1. a-InGaZnO4 at a low density of 5.53 g/cm³, O atom (bonded to 2 In and 1 Ga; 3.36 Å from the defect) at an O vacancy holding two H (charge 0; as two H on metals; the missing O was bonded to 2 In and 2 Zn; nearest metals In at 2.0 Å, Zn at 2.2 Å, In at 2.3 Å, Zn at 2.5 Å and Zn at 3.5 Å): r²SCAN (remark: such values missed their lab check; a learned potential made the glass) NQCC C_Q for ¹⁷O 3.87 MHz, electric field gradient asymmetry parameter 0.25